formula	symmetry	case	functional	remark	result
trigonal BiCo2O6	P-31m, no. 162	-	PBEsol+DMFT	-	largest lasting moment of a d shell in the paramagnet 0.491 μB; largest instantaneous moment of a d shell 1.457 μB; mass enhancement of the quasiparticles 1.667
Fe3RhSb8	P2/m	neutral Fe vacancy (site 2 of 2), 24-atom cell	DFT-PBEsol	-	density of states within about 0.4 eV of the Fermi level 0.586 states/eV per atom; spin polarisation near the Fermi level 0.54 %; net spin moment of the cell 1.336 μB; largest spin moment on one atom 0.561 μB
rhombohedral Mo2TaTi2	R-3m, no. 166	-	hybrid DFT (HSE06)	-	density of states within about 0.4 eV of the Fermi level 0.793 states/eV per atom
InGa4As2Sb3	R3m	(11-20) surface, 8.5 Å film	PET-MAD-S 1.6 (machine-learned potential)	-	surface energy 0.6 J/m²
monoclinic Co3Pd2Pt	C2/m, no. 12	-	DFT (r2SCAN)	-	lattice constant a 11.16 Å; lattice constant b 2.680 Å; lattice constant c 5.461 Å; density 12.27 g/cm³; mean distance to the nearest neighbour 2.562 Å; β of the conventional cell 104.4 °
(11-20) rhombohedral MgN2V surface	R-3m, no. 166	4.3 Å thick	DFT (r2SCAN)	-	largest spin moment on one atom 0.701 μB
tetragonal AuPdZr2	P4/mmm, no. 123	Au_Pd⁰ center, 32-atom host supercell	hybrid DFT (HSE06)	-	density of states within about 0.4 eV of the Fermi level 0.827 states/eV per atom
Ba2Bi2Se5	P-3m1	-	DD-RSH-CAM	-	calculated widest gap near the Fermi level 1.133 eV; calculated gap between filled and empty levels 1.133 eV
(311) cubic PPd2 surface	Fm-3m, no. 225	8.5 Å thick	hybrid DFT (HSE06)	-	density of states within about 0.2 eV of the Fermi level 0.456 states/eV per atom
monoclinic K2PbTe4Zr	P2/m, no. 10	V_Pb⁰ center, 32-atom supercell, elemental reference states	DFT-PBEsol	doubtful	defect formation energy 2.3 eV
AuAlS2	C2/c	(001) surface, 8.8 Å film	HSE12s	-	electron affinity 3.5 eV
SrIrZn2	R3m	-	BEEF-vdW	doubtful	density of states within about 0.4 eV of the Fermi level 0.455 states/eV per atom
(11-20) hexagonal GeInN2Zr4 surface	P-6m2, no. 187	8.1 Å thick	hybrid DFT (HSE06)	doubtful: it includes the strain energy of another functional's geometry	surface energy 1.7 J/m²
(110) tetragonal CoCuPt surface	P4mm, no. 99	5.7 Å thick	DFT (r2SCAN)	-	work function 5.0 eV
monoclinic AuCa2Sr2	C2/m, no. 12	K_Sr center, substitution level 1/12	DFT-PBEsol	doubtful: the cells may differ in a second way, such as a distortion that only some of them made, so their differences needn't come from the stated change	substitution energy 0.5 eV
YPd2Si2	I4/mmm	(100) surface, 8.2 Å film	DFT-PBEsol	-	surface energy 1.8 J/m²
monoclinic HfSeTe2	Pm, no. 6	-	optB86b-vdW	doubtful: it includes the strain energy of another functional's geometry	energy of mixing from HfTe3 and HfSe3 in the P-1 structure 18.69 meV/atom
monoclinic As3B5InP3	Cm, no. 8	V_As⁰ center (next to 4 B), 36-atom host supercell	DFT (r2SCAN)	-	mean outward shift of the defect site's first shell of neighbours 0.185 Å; largest shift of a host atom 0.318 Å
Ca2Mg3La	P4/mmm	Sr substituting for La, 1 in 4	DFT (r2SCAN)	-	lattice constant a 3.944 Å; lattice constant c 12.30 Å; mean distance from the doped site to its 14 nearest neighbours 3.763 Å; change in volume per atom 1.311 %
NH4At	P-43m	O substituting for N, 1 in 8	hybrid DFT (HSE06)	doubtful: it includes the strain energy of another functional's geometry	substitution energy 4.1 eV
Ca2LaCu	P4mm	-	HISS+SOC	-	calculated band gap 0.0 eV
Sc5S2	C2/c	(001) surface, 9.3 Å film	r2SCAN+D3(BJ)-ATM	doubtful: it includes the strain energy of another functional's geometry	surface energy 1.5 J/m²
(100) tetragonal BaMnP2Ru surface	I-4m2, no. 119	7.8 Å thick	WC	-	net moment 0.5 μB per atom
monoclinic Fe2Pd4SSe3	Cm, no. 8	-	DFT (r2SCAN)	-	calculated band gap 0.0 eV